r2SCAN+rVV10 gives K$_2$Rb$_3$CsSb$_2$ (No. 156) an average volume per atom of 46.6 Å³ per atom. r²SCAN gives AgMg$_4$Y$_5$ (No. 123) an average volume per atom of 26.9 Å³ per atom. r2SCAN+U gives MnFe$_3$P$_4$O$_{16}$ (No. 6) an average volume per atom of 11.4 Å³ per atom. r²SCAN predicts that Al$_3$Hf$_2$ (No. 83) has an average volume per atom of 18.0 Å³ per atom. r²SCAN predicts that PtRuYSi$_2$ (No. 119) has an average volume per atom of 16.5 Å³ per atom. r2SCAN+U+rVV10 predicts that Na2CeVCl8 (P2/m) has an average volume per atom of 25.5 Å³ per atom. r²SCAN gives GaLaCa$_2$N (No. 123) an average volume per atom of 23.8 Å³ per atom. r²SCAN gives La3MgNi2 (P4/mmm) an average volume per atom of 25.3 Å³ per atom.